Computed values

KSmS2 in R-3m / r²SCAN / density 3.89 g/cm³ / energy above competing phases -189 meV/atom
LiMnF₅ in I4̄ / r²SCAN+U / density 3.21 g/cm³ / energy above competing phases 24 meV/atom